DFT results

compound  symmetry  case  method  remark  distance from Sn to its nearest atom (in the bulk, charge 0) [Å]  Löwdin charge of Sn (in the bulk, charge 0) [e]  relaxation volume (in the bulk, charge 0) [Å³]
C1 Si1  F-43m  substitutional Sn on the Si site at the Si core of a Lomer dislocation, Burgers vector 1/2⟨110⟩, line along ⟨110⟩, glide plane (001), core structure: 5/7 ring, one defect per 12.3 Å of line  r²SCAN  the crystal between the cell's cores is strongly sheared  2.09  1.09  9.6